DFT results

When Fe_Al in Al₃GaN₄ in Pm is calculated with the study of a defect (r2SCAN, along one configuration coordinate), the full width at half-maximum (FWHM) of the defect-related PL band at 300 K is 0.54 eV and the HR factor of the defect is 7.0.